DFT results

According to LDA, a neutral Al-on-Sb antisite defect in AlInAsSb (space group No. 160) (supercell size: 28 atoms) has a net μ_spin per cell of 0.001 Bohr magnetons and a largest atomic spin magnetic moment of 0.000 Bohr magnetons.

At the LDA level, a neutral Al-on-Ga antisite in Ag2AlGaS4 (space group I-4) (32-atom cell, from the pure elements) (remark: doubtful: it includes the strain energy of another functional's geometry) shows a formation energy of -1.02 eV.

According to LDA, TiZrSi₄(0 1 0) (space group No. 38) (3.6 Å slab) (remark: doubtful: it includes the strain energy of another functional's geometry) has an E_surf of 2.30 J/m2.

According to rev-vdW-DF2, Cu₅Co₄Si₃ (space group No. 215) (remark: doubtful: it includes the strain energy of another functional's geometry) has an E_mix (ref. CoSi₂ and CoCu₂, both Fm3̄m) of -94.35 meV/atom.